Simulation summary

We ran optB88-vdW//r²SCAN+rVV10 on the reaction CoCp(CO)2 → Co(C5H5)(CO)* + CO* (CoCp(CO)2 = dicarbonyl(cyclopentadienyl)cobalt) at a full inhibitor layer of (dimethylamino)trimethylsilane (bound by SiMe3(NMe2) → SiC5H14N* + ½ H2; 2.0 per nm²) on pristine Co(0001) (in-plane cell area 1.47 nm²) (remark: not checked against measurements; from a constrained structure, not a true saddle) and found that its ETS − E(separated reactants) is -1.35 eV, its reaction barrier from the adsorbed state is 0.28 eV and its increase in TS energy caused by the inhibitor, relative to the uninhibited surface, each at its best site is 0.99 eV.
When the reaction HfCl4 → HfCl3* + Cl* at a full inhibitor layer of p-toluidine (bound by toluidine → C7H8N* + ½ H2; 1.9 per nm²), less one molecule per cell, on bare Ru(0001) (1.57 nm² cell) is calculated with rev-vdW-DF2//r²SCAN+rVV10 (remark: not checked against measurements), the ETS − E(separated reactants) is -2.62 eV, the reaction barrier from the adsorbed state is 0.01 eV, the increase in TS energy caused by the inhibitor, relative to the uninhibited surface, each at its best site is -0.30 eV and the reaction energy from the separated reactants to the adsorbed products is -3.01 eV.
When the reaction HfCl4 → HfCl3* + Cl* on fluorine-functionalized amorphous HfO2 at a coverage of 6.7 F/nm² (in-plane cell area 1.19 nm²) is calculated with HSE06-D3(BJ)//r²SCAN+rVV10 (remark: r2SCAN+rVV10 missed its lab check on barriers; a lower path may exist; an unconfirmed saddle; one patch of a glass that a learned potential made; the saddle may be that of another motion; the slab has a lower form), the ETS − E(separated reactants) is -1.50 eV.
We ran ωB97M-V//r²SCAN+rVV10 on the reaction O-H* + Mo(cht)(CO)3 → O-Mo(CO)3(cht·H)* (Mo(cht)(CO)3 = tricarbonyl(cycloheptatriene)molybdenum) on hydroxylated m-ZrO2(-111) with 4.5 bridging OH/nm² (in-plane cell area 1.33 nm²) (remark: r2SCAN+rVV10 missed its lab check on barriers) and found that its ETS − E(separated reactants) is 0.00 eV and its largest local barrier along the path, from an on-path minimum is 0.99 eV.